Formula; Symmetry; Case; Functional; Remark; Result
monoclinic zirconium(IV) oxide; -; nitrogen on the oxygen site neighboring nitrogen on the oxygen site, charge +2, spin 1, on the O site with 3 Zr at a mean 2.09 Å and the O site with 3 Zr at a mean 2.09 Å, about C1 symmetry, nucleus: N with 1 N at 1.26 Å and 3 Zr at 2.29 to 2.38 Å, part of the defect, 1.26 Å from the atom with the most spin; PBEsol on HSE06 geometries; the ground state is unsure; "isotropic hyperfine parameter A_iso of ¹⁴N 5.42 MHz; axial part b of the ¹⁴N hyperfine interaction (A∥ = a_iso + 2b) -8.54 MHz; ¹⁴N nuclear quadrupole coupling constant -1.14 MHz; net spin within the atom's Voronoi cell 0.683 electrons"
monoclinic hafnium(IV) oxide; P21/c, No. 14; lithium interstitial neighboring titanium on the hafnium site, charge -1, spin 1, about C1 symmetry, nucleus: O with 3 Hf at 2.09 to 2.18 Å and 1 Ti at 2.19 Å, 2.19 Å from the atom with the most spin; r2SCAN on HSE06 geometries; -; net spin within the atom's Voronoi cell 0.036 electrons
copper; Fm-3m, No. 225; (100) cleavage through a layer of interstitial O, O coverage 3.92 atoms nm⁻² or 1 per 4 primitive 1×1 cells, no net cell charge, cleavage through a 1.79 Å interlayer gap; r2SCAN; not checked against measurements; "change in rigid work of separation per O atom relative to the pure crystal -1.69 eV; theoretical cohesive strength for rigid-block separation 17.1 GPa; relative shift of the maximum traction from the pure-crystal value -27.5 %"
Cl-passivated Si(111) (one Cl per top-layer Si); -; one impact of a neutral 25 eV Ar atom, impinging normally, impact parameters 1.72 Å (Cl, 2.1 Å above the top) and 1.72 Å (Si, at the top), slab 0 K; r2SCAN molecular dynamics; "not checked against measurements; one trajectory, not a mean"; "reflected Ar kinetic energy 2.56 eV; Ar energy retention on reflection 10.2 %; Ar reflection angle (from the surface normal) 8 °; Ar scattering angle on reflection (0 = undeflected) 172 °"
reaction Ir(CH2CHCH2)(CO)3(g) + 1/3 NH3(g) → Ir(s) + 3/2 C2H2(g) + 3 CO(g) + 3/2 H2(g) + 1/6 N2(g); -; -; optB88-vdW//rev-vdW-DF2; this method missed its lab check, putting depositions too far uphill; "ΔE_elec of reaction 5.41 eV; thermodynamic driving force as ΔG of reaction at 200 °C, each gas at 1 bar 1.64 eV; thermodynamic driving force as ΔG of reaction at 300 °C, each gas at 1 bar 0.97 eV; thermodynamic driving force as ΔG of reaction at 400 °C, each gas at 1 bar 0.31 eV"
bare (101) surface of anatase TiO2; -; Hf atom (bonded to 4 I, and to 2 O of the surface) of intact adsorbed HfI4, surface concentration Γ = 0.86 nm⁻²; r2SCAN on r2SCAN+rVV10 geometries; -; "ground-state q_Bader(Hf) 2.28 e; final-state partial charge on Hf from Bader analysis, including the charge of the core hole 2.12 e; Bader electron gain ΔN of the adsorbate in response to core ionization (overestimates the transferred charge) 0.40"
V_Si near the interface of SiO2 on a strain-relaxed Si0.75Ge0.25(001) substrate; -; 3.8 Å inside Si0.75Ge0.25 measured from interface 1, 1 Ge + 3 Si first neighbours, Fermi energy at the top of the Si0.75Ge0.25 valence band, μ_Si referenced to Si; HISS; "one site in one model; includes a wider rearrangement of the stack; the carrier is trapped on other atoms nearby; its rebonding leaves an atom further out short of a bond; the defect moves or rebonds away from this site; not checked against measurements"; formation energy for a defect charge of -2 5.40 eV
amorphous indium gallium oxide with an atomic In:Ga ratio of 3:1; -; "In atom (bonded to 5 O; 2.68 Å from the defect) at interstitial H (charge +1; as a hydroxyl; nearest metals In at 2.7 Å, In at 2.7 Å, In at 2.8 Å, Ga at 3.1 Å and In at 3.5 Å)"; LAK on r2SCAN geometries; "such values missed their lab check, which had only other elements; a learned potential made the glass"; C_Q (e²qQ/h) of ¹¹⁵In 120 MHz
the reaction PH2* → PH* + H* on Si-terminated Mo5Si3(110); -; -; RPBE//rev-vdW-DF2; not checked against measurements; energy of reaction with all species adsorbed separately 0.17 eV
amorphous indium zinc oxide with an atomic In:Zn ratio of 2:1; -; "O atom (bonded to 2 In and 1 Zn; to 3 In and 1 Zn without the defect; 3.12 Å from the defect) at interstitial H (charge +1; as a hydroxyl; nearest metals In at 2.5 Å, In at 2.6 Å, Zn at 2.7 Å, In at 2.8 Å and Zn at 2.9 Å)"; LAK on r2SCAN geometries; "such values missed their lab check; a learned potential made the glass"; ¹⁷O QCC (C_Q) 2.45 MHz
the aqueous cleavage of the Si-O bond of Si(OSiH3)2(NH2)-OSiH3 (a cluster model of silicon oxynitride) by H3PO4; -; 3 further explicit waters, etchant at 1 mol/L, associative path; ωB97M-V/SMD//B3LYP-D4; this method missed its lab check; G_rel of the intermediate (adduct, 25 °C, separated reactants as reference) -21.3 kJ/mol
GaF2(H2O)-OGa(OH)2(H2O) dissolved in water; -; prior to attack on the bond marked by the dash; ωB97M-V/SMD//B3LYP-D4; -; "Ga-O WBO (bond to leaving group) 0.49; IAO atomic charge at the Ga centre 1.52 e; leaving-oxygen IAO charge -0.82 e; E(HOMO) -11.166 eV; lowest unoccupied MO energy (orbital may be spatially diffuse) 0.209 eV"
carbon; Fd-3m, No. 227; C-site Ga at the (111) ISF, q = 0, including its carrier, as in heavily doped material; HSE06 on r2SCAN geometries (VASP); "not checked against measurements; the cell has little or no gap"; segregation energy at the site closest to the fault plane (negative = bound) -0.664 eV
O_i defect in amorphous In-Ga-Zn oxide, cation ratio In:Ga:Zn = 3:2:1; -; where the defect of charge 0 is a peroxide species, first O coordinated to Ga at 1.88 Å and In at 2.26 Å, second to In at 2.10 and 2.24 Å; DD-PBE0; "a learned potential made the glass; not checked against measurements, and a related check on crystals missed; a single hole may be bound too weakly; one site in one model"; "(0/−1) thermodynamic transition level below the conduction band edge 0.51 eV; (−1/−2) thermodynamic transition level below the conduction band edge 1.95 eV; (0/−1) thermodynamic transition level above the valence band edge 2.77 eV; (−1/−2) thermodynamic transition level above the valence band edge 1.33 eV"
amorphous Ga2O3; -; O atom (neighbours Ga at 1.81 Å (which has 4 O), Ga at 1.84 Å (4 O), Ga at 2.03 Å (5 O)), defect-free, quenched sample 7, 1 eV broadening, energy scale calibrated to ZnO's measured peak; r2SCAN with half a core hole; "not checked against measurements; a learned potential made the glass"; "O K-edge XAS peak cross-section (1st of 4 peaks) 1.01 Mb; O K-edge XAS peak cross-section (peak 2 of 4) 0.95 Mb; peak absorption cross section σ_peak at the oxygen K edge (3rd peak out of 4) 0.91 Mb; absolute height of the 4th of 4 oxygen K-edge XAS peaks 0.51 Mb"
OH-terminated α-cristobalite SiO2(101) with 4.9 single Si-OH groups per nm²; -; band of the torsion of OH bonded to Hf (one mode per cell) at the reacting site after the step Hf-O-H* + AlMe3 → Hf-O-AlMe2* + CH4 (earlier: HfCl4 binds at O-H and loses Cl as HCl, then H2O replaces the grafted group's Cl with OH, releasing HCl (three times)), lateral cell size 1.6 nm²; r2SCAN+rVV10; "such values missed their lab check in r2SCAN+rVV10; the product may have lower forms; less sure, as it couples to atoms that were held"; "harmonic vibrational frequency 373 1/cm; harmonic frequency ω of the deuterated analog (D for H) 301 1/cm"